DFT results

| compound | functional | remark | G(products) − G(reactants) at 298 K and 1 bar [kJ mol⁻¹] |
|---|---|---|---|
| gas-phase reaction GaMe2(StBu) → GaMe2(SH) + Me2C=CH2 | ωB97M-V//PBE0-D3(BJ) | not checked against measurements | 7 |